Calculated properties

Within r2SCAN+U, Ba2HfVO6 (space group I4/mmm) is found to have a stiffness matrix element C11 of 303 GPa, a stiffness matrix element C12 of 82.9 GPa, a stiffness matrix element C13 of 103 GPa, a stiffness matrix element C33 of 356 GPa, a stiffness matrix element C44 of 102 GPa and a stiffness matrix element C66 of 108 GPa.
Within DFT (r2SCAN), Ni6Ir2Si (space group No. 12) is found to have a mean atomic volume of 11.5 Å³ per atom.
Within r2SCAN+rVV10, C14H18N2O5 (space group P-1) is found to have a mean Bader atomic volume of carbon of 8.7 Å^3, a mean Bader atomic volume of hydrogen of 5.1 Å^3, a mean Bader atomic volume of oxygen of 16.7 Å^3 and a mean Bader atomic volume of nitrogen of 13.3 Å^3.
Zr3Rh2PdIn2Al (space group Amm2) was studied in DFT (r2SCAN), where its theoretical energy gap equals 0.00 eV.
Within DFT (r2SCAN), Mg3Al4 (space group No. 166) (remark: metallic, and in good metals electrons carry most of the heat) is found to have a bulk/shear modulus ratio of 2.66, a P-wave velocity V_P of 5.78 km/s, a shear sound velocity of 2.89 km/s, a Debye velocity of 3.24 km/s, a Debye temperature of 360 K and a minimum phonon thermal conductivity of 0.89 W/mK.
Within hybrid DFT (HSE06), PdH2Br6 (space group C2/c) is found to have a theoretical minimum direct band gap of 1.74 eV and a theoretical E_g^SOC of 1.69 eV.
V2CuGa (space group No. 47) was studied in DFT (r2SCAN), where its magnetic moment equals 0.00 Bohr magnetons per atom.
Within r2SCAN+rVV10, Cu3In3SiSe8 (space group P-4) is found to have a n(Se 4p) per atom summed over filled states of 4.6 and a centroid of the occupied Se 4p PDOS (E_VBM = 0) of -3.47 eV.